In5Ga2Sb3As4 (R3m), -1.2% uniaxial strain along [0001] by r2SCAN+D3(BJ) => atomic volume 29.0 Å³ per atom
TiPd7 (#139), +1.2% biaxial strain in the (100) plane by EAM (force field) => atomic volume 15.3 Å³ per atom
YIrH6 (#166) by DFT-PBEsol => C13 49.19 GPa, C33 146.0 GPa, C44 40.71 GPa, ν (Hill average) 0.253, speed of sound (longitudinal, polycrystalline) 4.596 km/s, polycrystalline shear wave velocity 2.644 km/s
Sr3Ga2SnPb (#44) by DFT-PBEsol => elastic Debye temperature θD 224.1 K
Sc2In2AlN5 (#160) by DFT (LDA) => effective mass of electrons 0.57 m_0
MgIn2SeS2Te (#1) by DFT (LDA) (remark: doubtful: it includes the strain energy of another functional's geometry) => formation energy per atom -0.71 eV per atom
Ba3Fe2PbSe9 (#164) by DFT-PBEsol => D(E) averaged from about 0.4 eV below to about 0.4 eV above EF 0.782 states/eV per atom, spin polarization around the Fermi energy -40.32 %, VRH shear modulus G 5.46 GPa, aggregate Young's modulus Y (VRH) 15.67 GPa, C11 56.51 GPa, C12 48.59 GPa
CaHgI2 (#166), +4.5% biaxial strain in the (11-20) plane by r2SCAN0 => theoretical VBM–CBM gap 5.20 eV
LaHF2 (#160) by PET-MAD-S 1.6+D3(BJ) (machine-learned potential) (remark: doubtful: it relaxed to a cell whose proportions differ from the given one's by over 8%) => C44 24.16 GPa, ν (Hill average) 0.295
CuZn2Si (#25), on the lattice of CuZn2Al by DFT-HSE06 => theoretical VBM–CBM gap 0.00 eV
Hf4CoAl (#97) by DFT-r2SCAN => bulk modulus B 128 GPa
TiGeO4 (#65), +1.5% uniaxial strain along [001] by PBEsol+U => theoretical VBM–CBM gap 1.47 eV